First-principles data

## Si dangling-bond site backed by three C and substituted with N, near the Al₂O₃/4H-SiC(0001) interface, 4H-SiC(0001) Si-face/Al₂O₃, interface no. 1, 0.9 Å on the semiconductor side
hybrid DFT (HSE06) results
remark: one site in one model; not checked against measurements
passivation reaction energy (negative if exothermic) exchanging atoms with N2 molecules and Si (Fermi level at mid-gap of 4H-SiC): 2.96 eV